r2SCAN on HSE06 geometries gives a vacancy on the Hf sublattice (VHf) in orthorhombic HfO2 (Pca21) (charge -3, spin 1/2, about C1 symmetry, nucleus: O with 4 Hf at 2.16 to 2.27 Å and 1 O at 2.20 Å, 2.2 Å from the atom with the most spin) (remark: this charge is never the stable one; the electron may be partly the host's own; in a test radical the isotropic part was over 25% off the all-electron value) a ¹⁷O isotropic hyperfine coupling constant of -59.9 MHz and a uniaxial hyperfine constant b of the oxygen-17 nucleus (A∥ = a + 2b) of -31.9 MHz.

HSE predicts that a vacancy on the O sublattice neighboring Ge incorporated on the Si sublattice (VO–GeSi) in α-quartz SiO2 (charge +1, spin 1/2, about C1 symmetry, nucleus: O with 2 Si at 1.61 Å, 4.28 Å from the atom with the most spin) (remark: this charge is never the stable one) has a ¹⁷O isotropic hyperfine coupling constant of -5.10 MHz, a uniaxial hyperfine constant b of the oxygen-17 nucleus (A∥ = a + 2b) of -0.65 MHz, an oxygen-17 quadrupole coupling constant (QCC) of -5.39 MHz, an EFG asymmetry parameter η of 0.20, a spin density integrated over the atom's Voronoi cell of 0.004 electrons and a net s-electron spin within the atom's projector augmented-wave sphere of 0.001 electrons.

r2SCAN on HSE06 geometries gives Cu incorporated on the Ti sublattice (CuTi) in anatase (TiO2) (charge +1, spin 2, about Cs symmetry, nucleus: O with 1 Cu at 2.04 Å and 2 Ti at 2.08 to 2.15 Å, 2.04 Å from the atom with the most spin) (remark: a lower, rearranged state exists; in a test radical the isotropic part was over 25% off the all-electron value) a ¹⁷O isotropic hyperfine coupling constant of -34.0 MHz and a uniaxial hyperfine constant b of the oxygen-17 nucleus (A∥ = a + 2b) of -27.5 MHz.

r2SCAN on HSE06 geometries predicts that a vacancy on the Al sublattice (VAl) in θ-Al2O3 (charge +2, spin 3/2, on the Al site with 4 O at a mean 1.77 Å, about C1 symmetry, nucleus: O with 3 Al at 1.80 to 1.96 Å, 2.98 Å from the atom with the most spin) (remark: a lower, rearranged state exists; the state is in doubt; the ground state is unsure; in a test radical the isotropic part was over 25% off the all-electron value) has a ¹⁷O isotropic hyperfine coupling constant of -21.4 MHz and a uniaxial hyperfine constant b of the oxygen-17 nucleus (A∥ = a + 2b) of -25.3 MHz.